DFT results

[DFT (PBEsol)] Ti2Rh3Cu, (10-10)-oriented film, t_film ≈ 7 Å, surface ∥ parent {211}_cubic, outermost Cu → Ag: work function = 4.16 eV
[MACE-MPA-0 (machine-learned potential)] La2YO3 (P-3m1), neutral yttrium-on-lanthanum antisite, 24 atoms per supercell, pure elements as reference: defect formation energy = 0.25 eV
[DFT (r2SCAN)] Ca3Cu2Zn2Sb4 (P-3m1): density of states within about 0.4 eV of the Fermi level = 0.068 states/eV per atom
[DFT (r2SCAN)] HfMoSb4 (Cm): energy of formation = -0.24 eV per atom
[hybrid DFT (HSE06)] LaCuAlSi2 (I-4m2): density of states within about 0.2 eV of the Fermi level = 0.339 states/eV per atom
[AM05] Ni2AuZn (P4/mmm), mercury atom occupying a zinc lattice site, 1 of 8 replaced: density of states within about 0.4 eV of the Fermi level = 1.088 states/eV per atom, spin polarisation near the Fermi level = -22.74 %, net spin moment of the cell = 3.423 μB, largest spin moment on one atom = 0.233 μB
[DFT (PBEsol)] HfCrP (Pnma), (001) surface plane, film thickness 7.5 Å: mean distance to the nearest neighbour = 2.455 Å, distance between the film's outermost nuclei = 6.100 Å, shortest distance between two atoms = 2.362 Å
[hybrid DFT (HSE06)] TaNb6 (I4/mmm), (100) surface plane, film thickness 4.9 Å: computed band gap = 0.00 eV
[DFT (r2SCAN)] Ag2Al (P4/nmm), indium atom occupying a silver lattice site (next to 12 Ag), 1 of 16 replaced: substitution energy = -0.21 eV
[DFT-LDA] MgLa2Y (P4mm): density of states within about 0.4 eV of the Fermi level = 1.340 states/eV per atom
[DFT (r2SCAN)] Zr5TiZn6 (Cmmm), (010) surface plane, film thickness 6.9 Å: surface energy = 1.81 J/m²
[DFT (r2SCAN)] HfTi2MoN4 (P-3m1), neutral hafnium-on-titanium antisite, supercell of 32 atoms: density of states within about 0.4 eV of the Fermi level = 0.442 states/eV per atom
[BEEF-vdW] SrMgAgAl2 (Imm2), (010) surface plane, film thickness 9.0 Å: work function = 3.52 eV
[DFT (r2SCAN)] corundum-type V2O3 (R-3c): net moment = 0.80 μB per atom
[hybrid DFT (HSE06)] Ir2MnTe6, (010)-oriented film, thickness t ≈ 8 Å (ordered-cell indices), Ru substitution at the outermost Ir sites: density of states within about 0.2 eV of the Fermi level = 0.389 states/eV per atom, spin polarisation near the Fermi level = 17.19 %, largest spin moment on one atom = 4.023 μB
[EAM (force field)] Pd2AuCu2 (C2/m): shear modulus (Hill average) = 38.60 GPa, Young's modulus (Hill average) = 106.9 GPa, Poisson's ratio (Hill average) = 0.384, longitudinal speed of sound in a polycrystal = 4.035 km/s, transverse speed of sound in a polycrystal = 1.750 km/s, elastic Debye temperature = 243.3 K
[DFT (r2SCAN)] NaBaHgBi (F-43m), neutral native barium interstitial, 32 atoms per supercell, pure elements as reference: defect formation energy = 1.20 eV
[r2SCAN+rVV10] BaRu2O8 (P-1): density of states within about 0.4 eV of the Fermi level = 0.442 states/eV per atom, spin polarisation near the Fermi level = 86.35 %, largest spin moment on one atom = 0.456 μB
[DFT-LDA] SrPtAl6 (P4/mmm), copper atom occupying a platinum lattice site, 1 of 4 replaced (remark: doubtful: it includes the strain energy of another functional's geometry): substitution energy = 2.28 eV
[vdW-DF-C09] NiGe4 (P4/nbm), (101) surface, 5.7 Å film: computed band gap = 0.00 eV
[hybrid DFT (HSE06)] ordered Na0.25Li0.75BeSb (I4mm): computed band gap = 1.20 eV
[DFT (PBEsol)] MgYRh4Sb2 (R-3m): lowest optical phonon at the zone centre (negative if imaginary) = 62.16 cm⁻¹
[vdW-DF-cx] SrNiF4, (010)-oriented film, approximately 7 Å thick, indexed in the unit cell of the ordered structure (remark: not the ground state): largest spin moment on one atom = 1.681 μB
[PET-OMat-S (machine-learned potential)] MoCrC (P3m1): elastic constant C44 = 102.0 GPa, Poisson's ratio (Hill average) = 0.277, longitudinal speed of sound in a polycrystal = 7.289 km/s, transverse speed of sound in a polycrystal = 4.048 km/s, elastic Debye temperature = 599.1 K